First-principles data

## reaction Ru(C2H5)Cp(CO)2* → RuCp(CO)2* + C2H5* on Ru(0001) precovered with 10.1 H per nm², surface cell area 1.59 nm²
harmonic transition-state theory on r2SCAN+rVV10//rev-vdW-DF2 results
remark: the same calculation in rev-vdW-DF2 missed its lab check on clean surfaces' barriers; the search may have missed a lower arrangement of the layer; may be too fast, as any rise to the separated fragments isn't counted
lg(k_fwd/s⁻¹) at 200 °C: 8.2
lg(k_fwd/s⁻¹) at 300 °C: 9.1
lg(k_fwd/s⁻¹) at 400 °C: 9.7
log10 of the reactive sticking coefficient at 300 °C, neglecting site blocking by the layer: 0.0

## splitting of surface-bound N2H4 into 2 surface-bound NH2 fragments on the (110) face of molybdenum already carrying 1.7 (CH3)3CN per square nanometer, surface cell area 1.75 nm²
harmonic transition-state theory on rev-vdW-DF2 results
remark: this method missed its lab check on clean surfaces' barriers
lg(k_fwd/s⁻¹) at 200 °C: 11.6
lg(k_fwd/s⁻¹) at 300 °C: 12.0
lg(k_fwd/s⁻¹) at 400 °C: 12.2
lg(k_rev/s⁻¹) at 300 °C, site-normalised, unit coverages: -13.1

## reaction Rh(cod)(Cp)* + O* → Rh(cyclo[CH2CH2CHCHCH2CHCHCH])(Cp)* + OH* on Rh(211), cod: 1,5-cyclooctadiene
harmonic transition-state theory on optB88-vdW//rev-vdW-DF2 results
remark: the same calculation in rev-vdW-DF2 missed its lab check on barriers
log10 of the forward rate constant in s⁻¹ at 200 °C, per site at unit coverages: 0.3
log10 of the forward rate constant in s⁻¹ at 300 °C, per site at unit coverages: 2.6
log10 of the forward rate constant in s⁻¹ at 400 °C, per site at unit coverages: 4.1
lg(k_rev/s⁻¹) at 300 °C, site-normalised, unit coverages: -9.1